Calculated properties

r²SCAN predicts that Sc₃Pt₂In₃ in P6̄2m, #189 has a ħω_p (intraband, unscreened) of 4.22 eV, a minimum unscreened ħω_p over polarizations of 3.16 eV, a position of the lowest plasmon resonance of 12.45 eV, a plasmonic quality factor −ε1/ε2 at 633 nm of 0.31, an αs (opaque sample) of 38 % and a visible light transmission (VLT) through a 10 nm film of 25 %.
r²SCAN gives TiMn₂Ir₃ in Cmmm, #65 a volume of 14 Å3/atom.
r²SCAN+rVV10 gives C₄H₈N₂O₂S in P1̄, #2 a m*h (9° off [011]) of 6.0 m₀, a m*h (23° off [110]) of 11 m₀ and a m*h (16° off [11̄1]) of 17 m₀.
r²SCAN+U+rVV10 predicts that Ag3MoCl7 in Cm has an electron occupation of the 4d subshell per silver atom of 9.9, an Ag 4d-band center vs. VBM (occupied states) of -1.99 eV, an electron occupation of the 4d subshell per molybdenum atom of 4.4, an electron occupation of the 3p subshell per chlorine atom of 5.5 and a Cl 3p-band center vs. VBM (occupied states) of -2.85 eV.
r²SCAN+rVV10 gives Cs₃PmEr₂S₆ in C2/m, #12 a volume of 29 Å3/atom.
r²SCAN+rVV10 predicts that C₈H₁₆F₄O₂Te in P1̄, #2 has an electric field gradient Vzz at Te of -37.5 ×10²¹ V/m² and a Te quadrupolar asymmetry parameter ηQ of 0.25.
r²SCAN gives ordered RuGa₀.₂₅Al₀.₇₅ in Pmmm, #47 a R(450 nm) of 36 %, a R(550 nm) of 22 %, a R(633 nm) of 59 % and a R(650 nm) of 68 %.
r²SCAN predicts that Ti₆CS₂ in C2/m, #12 has an interband ε2 at 0.5 eV of 66, an interband ε2 at 0.75 eV of 48, an interband ε2 at 1 eV of 36, an interband ε2 at 1.25 eV of 31, an interband ε2 at 1.5 eV of 28 and an interband ε2 at 2 eV of 21.
r²SCAN predicts that L12 Fe3Ga in Pm-3m has a shear elastic modulus of 62.0 GPa, an E-modulus of 166 GPa, a negative ratio of transverse to axial strain of 0.34, a theoretical density of 8.16 g/cm³, a modulus of hydrostatic compression of 175 GPa and a universal anisotropy index A^U of 6.3.
r²SCAN predicts that FeRuIrGa in F4̄3m, #216 has a Fe 3d contribution to N(EF) in states per eV per Fe atom of 0.18, a Ru 4d contribution to N(EF) in states per eV per Ru atom of 0.70, an Ir 5d contribution to N(EF) in states per eV per Ir atom of 0.41, a Ga 4s contribution to N(EF) in states per eV per Ga atom of 0.016 and a Ga 4p contribution to N(EF) in states per eV per Ga atom of 0.076.
r²SCAN gives Hf3Zr3AlSb2 in P-62m a volume of 22 Å3/atom.
r²SCAN gives Y2TiAu3Al4 in P-4m2 an electric field gradient Vzz at Y of -3.79 ×10²¹ V/m², an Y quadrupolar asymmetry parameter ηQ of 0.81, an electric field gradient Vzz at Ti of -2.13 ×10²¹ V/m², a Ti quadrupolar asymmetry parameter ηQ of 0.00, a Ti quadrupolar coupling constant CQ (absolute value) of 12.7 MHz and a max. NQR freq. (Ti) of 2.73 MHz.